At the r2SCAN+rVV10 level, a monoclinic As3 Se4(311̄) slab (#12) (remark: perhaps lowered by a distortion) shows a γ_surf of 0.16 J m-2. At the r2SCAN meta-GGA level, a monoclinic Cu1 Ge2 Zr2(201̄) slab (#12) shows a γ_surf of 1.51 J m-2. At the r2SCAN meta-GGA level, the (115) surface of Ra5Rh14B10 (Fmmm) shows a γ_surf of 0.85 J m-2. According to r2SCAN meta-GGA, the (001) surface of CuGa5Se8 (C2) has a γ_surf of 0.44 J m-2. At the r2SCAN meta-GGA level, a tetragonal Hf4 N4 Zr1(310) slab (#87) shows a γ_surf of 1.69 J m-2. At the r2SCAN+rVV10 level, the (111) surface of GeTe3 (Pmm2) shows a γ_surf of 0.34 J m-2. According to r2SCAN+rVV10, a trigonal Cd1 O6 Sb2(0001) slab (#162) has a γ_surf of 0.92 J m-2. At the r2SCAN+rVV10 level, an orthorhombic S3 Sb1 Sc1(001) slab (#62) shows a γ_surf of 0.23 J m-2. According to r2SCAN meta-GGA, a tetragonal In2 N1 Ti6(001) slab (#123) has a γ_surf of 1.68 J m-2. According to r2SCAN meta-GGA, a tetragonal Lu1 Sc1 Si1(001) slab (#139) has a γ_surf of 1.10 J m-2. At the r2SCAN+rVV10 level, a trigonal Ca1 Sb2 Zn2(101̄3) slab (#164) shows a γ_surf of 0.63 J m-2. According to r2SCAN meta-GGA, the (12-32) surface of Zr2IrAl3 (R-3m) has a γ_surf of 2.06 J m-2. According to r2SCAN meta-GGA, the (100) surface of Ga2Si2O7 (P21/c) has a γ_surf of 0.76 J m-2. At the r2SCAN meta-GGA level, an orthorhombic Ir3 Ru5(010) slab (#25) shows a γ_surf of 2.76 J m-2. According to r2SCAN meta-GGA, a C49 ZrSi₂(151) slab has a γ_surf of 1.66 J m-2. At the r2SCAN+rVV10 level, an orthorhombic Ba1 Bi3 Ca1(210) slab (#52) shows a γ_surf of 0.53 J m-2. At the r2SCAN+rVV10 level, the (10-1) surface of Sc6GeTe5 (C2/m) shows a γ_surf of 0.63 J m-2. At the r2SCAN meta-GGA level, an orthorhombic Nb36 Rh1 Si23(201) slab (#25) shows a γ_surf of 2.42 J m-2. At the r2SCAN+rVV10 level, a cubic La3 Sn1(221) slab (#221) shows a γ_surf of 0.98 J m-2. According to r2SCAN meta-GGA, the (42-1) surface of Sr3Zr4Sn(AsO4)8 (Cm) (remark: perhaps lowered by a distortion) has a γ_surf of 0.63 J m-2. According to r2SCAN meta-GGA, a rhombohedral In1 Ru4 Zr3(112̄6) slab (#166) has a γ_surf of 2.37 J m-2. According to r2SCAN meta-GGA, a triclinic Cu3 Mo2 O9(110) slab (#2) has a γ_surf of 0.44 J m-2. According to r2SCAN meta-GGA, a monoclinic Al3 Cr4 Mg4 S16 Sc1(011) slab (#10) has a γ_surf of 1.18 J m-2. At the r2SCAN+rVV10 level, a rhombohedral Ge2 Mn1 S4(0001) slab (#166) shows a γ_surf of 0.16 J m-2. According to r2SCAN+U, the (010) surface of V2O3 (C2/c) has a γ_surf of 1.55 J m-2. According to r2SCAN meta-GGA, a cubic Ni1 Pd3(100) slab (#221) has a γ_surf of 1.80 J m-2. According to RPBE, an orthorhombic Ga2 Sb1 Te3(010) slab (#71) has a γ_surf of 0.07 J m-2. According to r2SCAN meta-GGA, a monoclinic B32 In15 Ir32 Pt1(111̄) slab (#12) has a γ_surf of 1.49 J m-2. According to r2SCAN meta-GGA, a rhombohedral Mo7 W1(123̄2) slab (#166) has a γ_surf of 3.19 J m-2. At the r2SCAN meta-GGA level, a hexagonal Au3 La1(213̄0) slab (#194) shows a γ_surf of 0.75 J m-2. At the r2SCAN meta-GGA level, an orthorhombic Si1 Ta1(110) slab (#71) shows a γ_surf of 2.03 J m-2. At the r2SCAN meta-GGA level, a tetragonal Ca2 F7 Rb3(001) slab (#139) shows a γ_surf of 0.23 J m-2.